1. interstitial H in the Si2N2O/Si(001) interface region, 1.0 Å from interface 1 into the Si, q = +1: bonded to 1 Si, q = -1: bonded to 1 Si: r2SCAN meta-GGA (remark: one site in one model; shallow levels aren't counted; includes a wider rearrangement of the stack) equilibrium charge state for any Fermi level position in the Si gap 1 e
2. interstitial O near the interface of HfO2 on Si(001), 8.0 Å into the Si from interface 2, the lower (001) face of Si against HfO2, bonded to 2 Si at charge 0: r2SCAN meta-GGA (remark: one site in one model; shallow levels aren't counted) equilibrium charge state for any Fermi level position in the Si gap 0.00 e
3. Si dangling bond (backed by two Si and one O) with added SH near the interface of La-doped HfO2/SiO2 on Si(001), 0.4 Å from the bottom SiO2/Si(001) interface (interface 4), on the Si side: HISS (remark: one site in one model; shallow levels aren't counted; a lower structure may be missing; its depth differs with its charge) equilibrium charge state for any Fermi level position in the Si gap 0.00 e
4. a Si dangling bond (backed by two O and one Si) with P in place of the Si near the interface of SiO2 on Si(001) (model 2), 0.9 Å into the amorphous SiO2 from interface 1: HISS (remark: one site in one model; shallow levels aren't counted) equilibrium charge state for any Fermi level position in the Si gap 0.00 e
5. O vacancy with added H and OH near the interface of Si4O5N2 on Si(001), 0.3 Å deep in a-Si4O5N2, measured from interface 1: r2SCAN meta-GGA (remark: one site in one model; shallow levels aren't counted; a lower structure may be missing; its depth differs with its charge) equilibrium charge state for any Fermi level position in the Si gap 0.00 e
6. an O vacancy near the interface of ZrO2/SiO2 on Si(001), 4.7 Å into the amorphous ZrO2 from interface 3, the second interface of SiO2 with ZrO2, at a site bonded to 3 Zr: TASK (remark: one site in one model; shallow levels aren't counted; the defect moves or rebonds away from this site; a lower structure may be missing) equilibrium charge state for any Fermi level position in the Si gap 2 e
7. an O vacancy with added NH near the interface of Al2O3 on Si(001), 0.2 Å into the amorphous Al2O3 from interface 1, the upper (001) face of Si against Al2O3: HISS (remark: one site in one model; shallow levels aren't counted) equilibrium charge state for any Fermi level position in the Si gap 0.00 e
8. O vacancy near the interface of Al2O3 on SiO2 on Si(001), 2.2 Å inside a-SiO2, from interface 3, the second interface of SiO2 with Al2O3, site with 1 Al + 1 Si neighbours: TASK (remark: one site in one model; shallow levels aren't counted) equilibrium charge state for any Fermi level position in the Si gap 0.00 e